DFT results

Calculations on a Zn atom (bonded to 4 O; to 5 O without the defect; 2.42 Å from the defect) at an O vacancy (charge +2; the missing O was bonded to 1 In, 2 Ga and 1 Zn; nearest metals Ga at 2.1 Å, In at 2.2 Å, Ga at 2.3 Å, Zn at 2.4 Å and Ga at 3.6 Å) in amorphous InGaZnO4 generated with a cooling rate of 270 K/ps with DFT-r2SCAN (remark: such values missed their lab check; a learned potential made the glass) yield a C_Q (e²qQ/h) of ⁶⁷Zn of 18.4 MHz and a η_Q of 0.25.